| Formula | System | Theory | Remark | Highest harmonic frequency from a partial Hessian of the defect atoms only [cm^-1] | q$_{Bader}$ of that Cl [e] |
|---|---|---|---|---|---|
| single Cl-for-O substitution in a low-density model of amorphous InGaZnO$_{4}$ at 4.75 g/cm³ | charge +1, as a chloride ion, with Cl bonded to In at 2.43 Å, Ga at 2.55 Å, In at 2.60 Å | r²SCAN | a learned potential made the glass; a lower form of another sort isn't counted | 318 | -0.62 |